Computed values

## MgCdSSe [P3m1], (0001) biaxial strain, ε = -0.5%
r2SCAN results
min. optical phonon freq. at Γ (imag. as negative): 58.15 cm-1
lattice thermal conductivity at 300 K, averaged over x, y and z: 9.678 W/mK
lattice thermal conductivity perpendicular to the c axis at 300 K: 10.79 W/mK
lattice thermal conductivity κ_L along c at 300 K: 7.452 W/mK
average κ_L at 300 K (isotopically pure): 10.02 W/mK

## AsPO2F6 [P-1], at 8 GPa
r2SCAN+D3(BJ) results
min. optical phonon freq. at Γ (imag. as negative): 68.17 cm-1

## BaYNO [P4/mmm]
PBEsol results
min. optical phonon freq. at Γ (imag. as negative): -331.7 cm-1

## Ta3Cr2 [I4/mmm]
PBEsol results
min. optical phonon freq. at Γ (imag. as negative): 60.14 cm-1

## SnSi4Ge2C [Cm], (001) biaxial strain, ε = -4.5%
LDA results
remark: doubtful
min. optical phonon freq. at Γ (imag. as negative): 59.67 cm-1

## In7P2As2Sb3 [R3m]
PET-OMat-S (machine-learned potential) results
min. optical phonon freq. at Γ (imag. as negative): 20.22 cm-1

## Ba2MgB2O6 [C2/m]
PBEsol results
min. optical phonon freq. at Γ (imag. as negative): 53.09 cm-1
lattice thermal conductivity at 300 K, averaged over x, y and z: 2.525 W/mK
average κ_L at 300 K (isotopically pure): 2.544 W/mK

## In4PAs2Sb [P-4m2]
PBEsol results
min. optical phonon freq. at Γ (imag. as negative): 36.40 cm-1

## Sc3Pd2Zn3Si [P-62m]
PBEsol results
min. optical phonon freq. at Γ (imag. as negative): 107.3 cm-1
e-ph resistivity at 300 K (I ∥ ab): 39.86 μΩ cm
phonon-limited electrical resistivity ρ_c at 300 K: 16.22 μΩ cm
electron-phonon coupling parameter: 0.466
electronic MFP λ_e (T = 300 K): 5.463 nm

## Cu2CdSnSeTe3 [Cm], -1.5% uniaxial deformation along [010]
r2SCAN results
min. optical phonon freq. at Γ (imag. as negative): 44.66 cm-1

## Au3Cu5 [Cmmm], (001) biaxial strain, ε = -2.4%
PBEsol results
min. optical phonon freq. at Γ (imag. as negative): 54.61 cm-1

## MnAlF5 [Immm], (100) biaxial strain, ε = +1.6%
PBEsol results
min. optical phonon freq. at Γ (imag. as negative): 72.54 cm-1

## MgZrIrIn [F-43m]
LDA results
min. optical phonon freq. at Γ (imag. as negative): 137.8 cm-1

## LaLuCo2Si2 [Imma], -1.2% uniaxial deformation along [100]
PBEsol results
min. optical phonon freq. at Γ (imag. as negative): 88.78 cm-1

## As2O2Se [I4/mmm]
BEEF-vdW results
min. optical phonon freq. at Γ (imag. as negative): -213.5 cm-1

## In3Ga2As5 [R3m], (0001) biaxial strain, ε = -1.5%
PBEsol results
min. optical phonon freq. at Γ (imag. as negative): 32.30 cm-1

## SrSc2S4 [I422], keeping the SrAl2S4 lattice
PBEsol results
min. optical phonon freq. at Γ (imag. as negative): 47.09 cm-1

## AlSCl [P3m1], +1.5% uniaxial strain along [1-100], other dimensions held
LDA results
min. optical phonon freq. at Γ (imag. as negative): 68.81 cm-1

## InPO4 [Cmcm], keeping the BiPO4 lattice
r2SCAN results
min. optical phonon freq. at Γ (imag. as negative): -64.62 cm-1
relative permittivity ε_r (electronic contribution, averaged over directions): 3.578
polarization-averaged long-wavelength refractive index: 1.892
lab value: unstrained InPO4 (orthorhombic, Cmcm): refractive index = 1.623 (greatest principal value)

## orthorhombic Sb2Se3, -2% uniaxial deformation along [001]
MACE-MPA-0+D3(BJ) (machine-learned potential) results
min. optical phonon freq. at Γ (imag. as negative): 15.93 cm-1

## YNbO4 [I41/amd]
MACE-MPA-0 (machine-learned potential) results
min. optical phonon freq. at Γ (imag. as negative): 88.10 cm-1

## V2CSn MAX phase [P63/mmc]
PBEsol results
min. optical phonon freq. at Γ (imag. as negative): 76.02 cm-1
e-ph resistivity at 300 K (I ∥ ab): 20.13 μΩ cm
phonon-limited electrical resistivity ρ_c at 300 K: 41.88 μΩ cm
electron-phonon coupling parameter: 0.577
electronic MFP λ_e (T = 300 K): 4.608 nm

## Sr2ZrPbO6 [Pm]
r2SCAN results
min. optical phonon freq. at Γ (imag. as negative): 52.81 cm-1

## Pd9Al2Cd [P-3m1], on the lattice of Pd9CdIn2
r2SCAN results
min. optical phonon freq. at Γ (imag. as negative): -31.73 cm-1